Calculated properties

crystal & symmetry & functional & density of states within about 0.2 eV of the Fermi energy [states/eV per atom] \\
\hline
CoPd$_{5}$GeSi$_{2}$ & Amm2, orthorhombic & r²SCAN & 0.426 \\